First-principles data

Compound & Symmetry & Case & Theory & Remark & Result \\
\hline
fluorinated monoclinic HfO$_{2}$(001) surface with 7.6 bridging fluorine atoms per square nanometre & - & recoil ejection of Hf from the surface, kick 25° from the outward normal at a random open azimuth to the Hf atom, which has 4 Hf-O and 2 Hf-F bonds to the surface and lies 1.13 Å below the highest atom, 1.06 nm² cell at 0 K & DFT (r2SCAN) & not checked against measurements & unrelaxed removal energy of neutral Hf (all atoms fixed) 25.41 eV \\
orthorhombic TiSi & #62 & vacancy-mediated Ti self-diffusion, self-diffusion, b < c < a setting, each rich limit at the elemental reference or where the vacancy formation energy reaches zero, other phases ignored & DFT (r2SCAN) & this method missed its lab check; diffusion in real samples may be far faster & Ti-rich activation energy for diffusion via equilibrium vacancies 6.97 eV; Si-rich activation energy for diffusion via equilibrium vacancies 5.36 eV \\
gas-phase dissociative ionization e⁻ + Hf(NMe2) → Hf + NMe2⁺ (rearranged) + 2 e⁻ & - & - & CCSD(T)//ωB97X-D3(BJ) & not checked against measurements; an atom's spin-orbit lowering may be too small & thermochemical threshold at 0 K 9.75 eV \\
the aqueous equilibrium [Sc(C3H3O4)(H2O)5]²⁺ ⇌ [Sc(C3H2O4)(H2O)4]⁺ + H2O + H⁺ & - & ligand, in any protonation state: malonate & r2SCAN-D4/SMD//B3LYP-D4 with 12 explicit outer waters & the same calculation in ωB97M-V/SMD missed its lab check; the method's mean absolute error on like measurements is 2.6 log units & −log K$_{a}$ at 25 °C -5.0 \\
the aqueous cleavage of the Ge-O bond of Ge(SiH3)3-OH (a cluster model of SiGe) by F⁻ & - & 3 further explicit waters, etchant at 1 mol/L, associative path & ωB97M-V/SMD//B3LYP-D4 & this method missed its lab check; rough, as its top isn't a saddle & gas-phase electronic contribution to the activation free energy at 25 °C -56.8 kJ mol⁻¹; implicit solvation contribution to the free energy barrier at 25 °C 70.7 kJ mol⁻¹; zero-point component ΔE$_{ZPE}$ of the Gibbs activation energy at 25 °C 7.5 kJ mol⁻¹; finite-temperature enthalpy correction to the Gibbs free energy barrier (without ZPVE) at 25 °C -2.5 kJ mol⁻¹; entropic contribution (−TΔS‡) to the Gibbs free energy of activation at 25 °C 61.2 kJ mol⁻¹ \\
single CuInP$_{2}$S$_{6}$-type layer of AgScP$_{2}$S$_{6}$ & - & relaxed from a polar start, dipole pointing up & DFT (PBEsol) & not checked against measurements; it has no polar well & valence band maximum with respect to the top-surface vacuum level -6.065 eV; conduction-band minimum (CBM) measured from the upper-surface vacuum level -4.183 eV \\
α-As2Te3 & C2/m & Pt on As's site, on the 4i site with 6 Te neighbours at a mean 2.87 Å, in the growth that favours it most, with chemical potentials relative to the elements of -1.77 eV for Pt and -0.02 eV for As & r2SCAN+rVV10 with HSE06 band edges & not checked against measurements & defect formation energy ΔH$_{D}$,q (q = +1, E$_{F}$ = E$_{V}$) 0.52 eV; formation energy (E$_{F}$ = E$_{g}$/2) 0.90 eV \\
a-In–Ga–Zn–O with cation ratio In:Ga:Zn = 1:4:1 & - & Zn atom (bonded to 4 O; 3.19 Å from the defect) at an O vacancy (charge 0; the missing O was bonded to 1 In, 1 Ga and 1 Zn; nearest metals In at 2.3 Å, Zn at 2.3 Å, Ga at 2.6 Å, Ga at 2.6 Å and Zn at 3.2 Å) & DFT (r2SCAN) & such values missed their lab check; a learned potential made the glass; it may ionize in a larger cell; includes a lasting rearrangement of the glass & ⁶⁷Zn quadrupolar coupling constant C_Q -17.9 MHz; asymmetry parameter η of the electric field gradient tensor 0.49 \\
sublimation 1/2 Er2(C2H12B2N)6(s) → ErB6C6H36N3(g) (C2H12B2N has SMILES [BH3-][N+]([BH3-])(C)C) & - & molecular crystal, space group Pna21, 4 formula units per primitive cell, an ordered model of a disordered crystal & r2SCAN+rVV10//rev-vdW-DF2 & the same calculation in rev-vdW-DF2 missed its lab check on differences between like compounds & static sublimation energy without vibrational contributions 116.3 kJ mol⁻¹; estimated sublimation enthalpy ΔH$_{sub}$ at 298 K (static ΔE$_{sub}$ − 2RT) 111.4 kJ mol⁻¹ \\
the gas-phase insertion SiHCl3 + SiHCl → SiHCl2SiHCl2 & - & - & PBE0-D3(BJ)//ωB97X-D3(BJ) & - & Δ$_{r}$H(298 K) -199.6 kJ mol⁻¹ \\
gas-phase ligand-exchange TS for RuH$_{2}$Cl$_{2}$ + SiH$_{4}$ → RuH$_{3}$Cl + SiH$_{3}$Cl & - & spin multiplicity 1, reaction step 2/2 & ωB97X-D3(BJ) & - & Si-Cl bond distance (bond that forms during the reaction) 2.66 Å; MBO of the Si–Cl bond that forms in the reaction 0.26 \\
4H-SiC & - & P on the Si site complexed with vanadium on the Si site, 4H polytype, charge 0, spin 1, on the quasi-cubic site of Si and the quasi-cubic site of Si, about C1 symmetry, nucleus: Si with 4 C at 1.84 to 1.90 Å, 3.09 Å from the atom with the most spin, mean of 2 alike & r2SCAN on HSE06 geometries & the isotropic part lacks core polarization & isotropic hyperfine interaction with the ²⁹Si nucleus -20.2 MHz; A$_{dip}$(²⁹Si) (A∥ = A$_{iso}$ + 2A_dip) -0.96 MHz \\
S substituted for the threefold-coordinated N of a dangling bond backed by three Ga, near the interface of Si$_{3}$N$_{4}$ with the polar faces of GaN & - & 1.0 Å deep in GaN, interface 2, N-face (000$\bar{1}$) GaN/Si$_{3}$N$_{4}$ & hybrid DFT (HSE06) & one site in one model & spin-only total magnetic moment of the supercell, charge state +1 1 μB; minimum bond length at the S atom (S–Ga bond), charge state +1 2.226 Å; intrinsic atomic orbital (IAO) partial charge of S in charge state +1 -0.15 e; largest local magnetic moment by Hirshfeld analysis, on N, charge state +1 0.66 μB \\
reaction of HF with Zn(OH)(H$_{2}$O)$_{2}$–SH (model compound for ZnS) that cleaves the Zn–S linkage in aqueous solution & - & pathway with the entering group first bound to the metal, at 1 M etchant with 3 more explicit waters & PBE0-D3(BJ)/SMD//B3LYP-D4 & this method missed its lab check; includes the metal's uptake of water; the metal may hold too few waters & reactant-complex free energy at 25 °C, referenced to the free reactants -41.5 kJ mol⁻¹; Gibbs free energy of the first transition state (Zn-F bond formation) relative to the separated reactants at 25 °C -4.0 kJ mol⁻¹; relative Gibbs energy ΔG of the intermediate (bond uncleaved, incoming non-water group bound to the metal, 25 °C, separated reactants as zero) -43.4 kJ mol⁻¹; ΔG(isolated reactants → transition state 2) for cleavage of the Zn–S bond at 25 °C 29.4 kJ mol⁻¹; Gibbs free energy change from the separated reactants to the product complex at 25 °C 16.5 kJ mol⁻¹ \\
gaseous SnCl3(NiPr2) & - & name: trichloro(diisopropylamido)tin & G0W0@ωB97X-D3(BJ)//ωB97X-D3(BJ) & not checked against measurements & vertical ionization energy from occupied level 8 (counted from the HOMO, degenerate levels as one) 12.6 eV; vertical ionization energy from occupied level 9 (counted from the HOMO, degenerate levels as one) 13.1 eV; vertical ionization energy from occupied level 10 (counted from the HOMO, degenerate levels as one) 13.4 eV; vertical ionization energy from occupied level 11 (counted from the HOMO, degenerate levels as one) 13.6 eV; vertical ionization energy from occupied level 12 (counted from the HOMO, degenerate levels as one) 13.9 eV; vertical ionization energy from occupied level 13 (counted from the HOMO, degenerate levels as one) 14.1 eV \\
N on O's site in amorphous Ga-Zn oxide (Ga:Zn = 1:1) & - & Fermi level at the conduction band minimum, against ½N2 and ½O2 & HSE06 (relaxed in HSE06) & a learned potential made the glass; not checked against measurements, and a related check on crystals missed & σ of the defect formation energy E^f over all sampled sites for q = +1 0.41 eV; σ of the defect formation energy E^f over all sampled sites for q = 0 0.18 eV; σ of the defect formation energy E^f over all sampled sites for q = -1 0.29 eV \\